Computed values

compound & system & theory & remark & result \\
\hline
electron-impact cracking of AlFI₂ gas to AlI₂⁺ + F + 2e⁻ & - & PBE0-D3(BJ)//ωB97X-D3(BJ) & not checked against measurements & reaction threshold energy from thermochemistry at 0 K 13.44 eV \\
clean Si(001)-2x1, one Ge in the nearest non-bonded like site of the top layer & reaction PH3(g) → PH2* + H* (dissociative adsorption) at the two atoms of one dimer (bare Si and bare Si), 2.36 nm² cell & rev-vdW-DF2//r²SCAN+rVV10 & r2SCAN+rVV10 missed its lab check on barriers; the adsorbed state is at another site & activation barrier relative to the adsorbed state 0.77 eV \\